{"formula": "AlN, layered hexagonal, buckling suppressed by constraint, cation-site dopants Be (4.17%) and Zr (4.17%)", "case": "stress-free, one quasi-random Al44Be2Zr2N48 cell", "xc": "r2SCAN+rVV10", "volume per cation site [Å³]": 19.68, "c/a ratio": 1.270}
{"formula": "cyclo[CCCH2CH2CH(O)CCH2CH] adsorbed on Ir(100)", "xc": "optB88-vdW//rev-vdW-DF2", "remark": "the same calculation in rev-vdW-DF2 missed its lab check", "formation energy (against H2O(g), CH4(g) and H2(g)) [eV]": 6.60}
{"formula": "4H-SiC(000-1), with one H on each top C atom, after adsorbing 6.1 O per nm²", "case": "0.98 nm² cell", "xc": "rev-vdW-DF2//r2SCAN+rVV10", "remark": "a rebuilt layer, which a real surface needn't reach; on the hexagonally stacked one of this polytype's two terraces; r2SCAN+rVV10 missed its lab check on level shifts; this coverage is unstable against its neighbours, or a lower structure was missed", "shift of the vacuum level from the unmodified surface (against the potential deep in the slab) [eV]": 0.20}
{"formula": "wurtzite GaN", "sg": "P63mc", "case": "Mg on Ga's site next to Mg on Ga's site, charge -1, spin 1/2, about Cs symmetry", "xc": "r2SCAN on HSE06 geometries", "net spin on all the Ga atoms [electrons]": -0.03, "net spin on all the Mg atoms [electrons]": 0.02, "net spin on all the N atoms [electrons]": 1.00}
{"formula": "isolated Os atom on pristine Pnma-NiSi(010) (b < a, c)", "xc": "r2SCAN+rVV10", "remark": "the thin slab distorts; the surface is metastable, as it has a lower form", "distance to the nearest Si atom (at the easiest hop's saddle) [Å]": 2.25, "height above the clean surface's outermost atom (at the easiest hop's saddle) [Å]": 0.17, "Bader charge (at the easiest hop's saddle) [e]": -1.28, "magnitude of its Hirshfeld spin moment (at the easiest hop's saddle) [μB]": 0.00}
{"formula": "InP(110) + 8.2 I/nm² (adsorbed on the bare surface)", "case": "1.47 nm² cell", "xc": "r2SCAN+rVV10", "remark": "a rebuilt layer, which a real surface needn't reach; this method missed its lab check on level shifts", "shift of the vacuum level from the unmodified surface (against the potential deep in the slab) [eV]": 1.55}
{"formula": "intermediate complex in the gas-phase insertion reaction of HfF4 with SiF2 forming Hf(SiF3)F3", "case": "singlet, with both the old and the new bonds", "xc": "ωB97X-D3(BJ)", "entropy at 298 K and 1 bar relative to the separated reactants [J/(mol K)]": -172.0, "Hf-F distance (additional bond between the two reactants) [Å]": 2.26, "Hf-F Mayer bond order (additional bond between the two reactants)": 0.30, "total Hirshfeld charge on the first reactant's atoms [e]": -0.05}
{"formula": "amorphous In2O3", "case": "O atom (bonded to 4 In; 3.44 Å from the defect) at an O vacancy holding two H (charge +2; as one H on metal and a hydroxyl; the missing O was bonded to 4 In; nearest metals In at 2.1 Å, In at 2.1 Å, In at 2.4 Å, In at 2.6 Å and In at 3.5 Å)", "xc": "r²SCAN", "remark": "not checked against measurements; a learned potential made the glass; without the cell's charged background, about 0.2 eV higher per unit of positive charge; with the core hole its sign may differ", "initial-state O 1s binding-energy shift (relative to its element's mean in the defect-free film) [eV]": 0.18, "initial-state O 1s binding-energy shift (relative to the same atom without the defect) [eV]": 0.15}
{"formula": "zincblende SiGe", "sg": "F-43m", "case": "Zn dopant on a Si site (Zn_Si), an ordered alloy, charge -1, spin 1/2, about Cs symmetry, nucleus: Si with 4 Ge at 2.40 to 2.41 Å, 6.08 Å from the atom with the most spin", "xc": "HSE", "remark": "probably depends on the cell's size", "net spin on the atom (in its Voronoi cell) [electrons]": 0.024, "net s spin on the atom (in its PAW sphere) [electrons]": 0.001, "net p spin on the atom (in its PAW sphere) [electrons]": 0.011, "net d spin on the atom (in its PAW sphere) [electrons]": 0.001}
{"formula": "hydroxylated anatase TiO2(001) surface (4.7 terminal OH/nm²)", "case": "surface Ti atom (bonded to 4 O, and to 2 N of the adsorbate; 1.4 Å below the adsorbate-free surface's top heavy atom) beside the adsorbed product of the step OH* + N2H4 → NHNH2* + H2O, coverage 0.78 per nm²", "xc": "r2SCAN ΔSCF on r2SCAN+rVV10 geometries", "remark": "the real surface's full reconstruction is left out; its calibration, in a metal, may not carry over; the product may have lower forms; less sure for a transition metal in a compound", "core-level Ti 2p3/2 binding energy (from the vacuum level of the adsorbate-free surface, calibrated to one measured line) [eV]": 462.81}
{"formula": "hydroxylated β-Ga2O3(010) with 5.8 terminal and 5.8 bridging OH/nm²", "case": "reaction O-H* + Ti(OiPr)4 → O-Ti(OiPr)3* + iPrOH (first ligand exchange), 1.37 nm² cell", "xc": "ωB97M-V//r2SCAN+rVV10", "remark": "not checked against measurements", "adsorption energy before reaction (negative if bound) [eV]": -1.95, "reaction energy (from the separated reactants to the separated products) [eV]": -0.48, "reaction energy (from the separated reactants to the separated products, at the best site found) [eV]": -2.08, "reaction energy (from the separated reactants to the adsorbed products, before desorption) [eV]": -1.95, "desorption energy of the gaseous product [eV]": 1.47}
{"formula": "AlAs", "sg": "F-43m", "case": "recoiling As atom, bonded to 4 Al, 144-atom cell at 0 K, kicked about 3° off [111], 68° from pointing at a bonded neighbour, on a line that passes 2.1 Å from the Al atom 4.2 Å ahead, one trajectory after a recoil of 14.3 eV", "xc": "HSE06 on r2SCAN geometries", "remark": "not checked against measurements", "energy stored in the relaxed damage [eV]": 5.04}
{"formula": "the gas-phase protolysis ScCl3 + PH3 → Sc(PH2)Cl2 + HCl", "xc": "collision-limit rate theory on ωB97M-V//ωB97X-D3(BJ)", "remark": "this method missed its lab check on rates; no saddle was found, and the real rate may be far lower", "log10 of an upper bound on the rate constant in cm³ molecule⁻¹ s⁻¹ (100 °C, high-pressure limit)": -30.3, "log10 of an upper bound on the rate constant in cm³ molecule⁻¹ s⁻¹ (200 °C, high-pressure limit)": -25.6, "log10 of an upper bound on the rate constant in cm³ molecule⁻¹ s⁻¹ (300 °C, high-pressure limit)": -22.5, "log10 of an upper bound on the rate constant in cm³ molecule⁻¹ s⁻¹ (400 °C, high-pressure limit)": -20.3}
{"formula": "zinc-blende GaP", "sg": "F-43m", "case": "N on P's site next to interstitial H, charge 0, spin 1/2, about C3v symmetry, nucleus: P with 4 Ga at 2.35 to 2.36 Å, 5.81 Å from the atom with the most spin, mean of 3 alike", "xc": "r2SCAN on HSE06 geometries", "remark": "the isotropic part lacks core polarization", "isotropic ³¹P hyperfine coupling a [MHz]": 61.8, "axial ³¹P hyperfine coupling b (A∥ = a + 2b) [MHz]": 6.13}
{"formula": "H3PO4-assisted hydrolysis of the Ge–Si bond in the SiGe cluster model Ge(SiH3)2(OH)-SiH3 in aqueous solution", "case": "3 further explicit waters, etchant at 1 mol/L, direct path with no adduct", "xc": "ωB97M-V/SMD//B3LYP-D4", "remark": "this method missed its lab check", "electronic energy of the reactant complex relative to the separated reactants [kJ/mol]": -39.5, "electronic energy of the transition state relative to the separated reactants (Ge-O forms, Ge-Si breaks and 2 H transfers) [kJ/mol]": 133.2, "electronic energy of the product complex relative to the separated reactants [kJ/mol]": -52.3}
{"formula": "the reaction SiBr* → Br* + Si* on Si-terminated Mo5Si3(110)", "xc": "rev-vdW-DF2", "remark": "this method missed its lab check", "activation barrier from the adsorbed reactant [eV]": 0.75}